First-principles data

According to r²SCAN, Sn on Mo's site in amorphous Mo2C (mean over sites) (remark: not checked against measurements; a learned potential made the glass; some hops differ from the host atom's; sites were chosen for an easy hop of the host's atom) has a vacancy binding energy, Eb, with a neighbouring Mo vacancy (positive if attractive) of 0.45 eV.